Simulation summary

Within r2SCAN+rVV10, H2 adsorbed on a full inhibitor layer of aniline (bound by aniline → C6H6N* + H*; 1.4 per nm²) on dried amorphous SiO₂ surface exposing strained Si sites (free OH density 1.4 nm⁻²) (1.45 nm² surface unit cell) (remark: one patch of a glass that a learned potential made; the slab has a lower form) is found to have a change in the cell's dipole moment on adsorption (positive if its positive end points outward) of 0.00 e Å, a zero-point correction to the adsorption energy of 0.06 eV and a harmonic entropy of adsorption (250 °C, 1 bar) of -78 J/(mol K).
Within r2SCAN+rVV10, methoxo(methyl)bis(methylcyclopentadienyl)hafnium adsorbed on Ru(0001) precovered with one monolayer of H in threefold fcc hollows (1.01 nm² surface unit cell) (remark: crowded by its periodic images) is found to have a change in the cell's dipole moment on adsorption (positive if its positive end points outward) of 0.34 e Å, a change in work function on adsorption of -0.61 eV, a zero-point correction to the adsorption energy of 0.00 eV and a harmonic entropy of adsorption (250 °C, 1 bar) of -206 J/(mol K).
Dicarbonyl(cyclopentadienyl)(ethyl)ruthenium adsorbed on TiN(100) (clean surface) (1.16 nm² surface unit cell) was studied in r2SCAN+rVV10, where its change in the cell's dipole moment on adsorption (positive if its positive end points outward) equals -0.12 e Å, its change in work function on adsorption equals 0.16 eV, its zero-point correction to the adsorption energy equals -0.04 eV and its harmonic entropy of adsorption (250 °C, 1 bar) equals -221 J/(mol K).
Bis(acetylacetonato)dioxomolybdenum adsorbed on a-Al₂O₃ (7.2 OH/nm²) (2.22 nm² surface unit cell) was studied in r2SCAN+rVV10 (remark: includes a surface proton's move; one patch of a glass that a learned potential made; the slab has a lower form), where its change in the cell's dipole moment on adsorption (positive if its positive end points outward) equals 0.90 e Å and its zero-point correction to the adsorption energy equals 0.07 eV.
H2 adsorbed on amorphous MoO3 with 4.1 OH per nm² (a model of molybdenum's native oxide), carrying the product of O-H* + Ru(EtCp)(dmpd) → O-Ru(EtCp)* + Hdmpd (1.46 nm² cell) was studied in r2SCAN+rVV10 (remark: one patch of a glass that a learned potential made; the precursor's own reaction is doubtful), where its change in the cell's dipole moment on adsorption (positive if its positive end points outward) equals -0.01 e Å, its zero-point correction to the adsorption energy equals 0.05 eV and its harmonic entropy of adsorption (250 °C, 1 bar) equals -67 J/(mol K).
Within r2SCAN+rVV10, MoO2Cl2 adsorbed on dimerized Si(100)-(2×1) slab bearing one NH₂ per dimer along one side of the row and one H per dimer along the other (1.18 nm² surface unit cell) is found to have a change in the cell's dipole moment on adsorption (positive if its positive end points outward) of -0.75 e Å, a zero-point correction to the adsorption energy of 0.10 eV and a harmonic entropy of adsorption (250 °C, 1 bar) of -208 J/(mol K).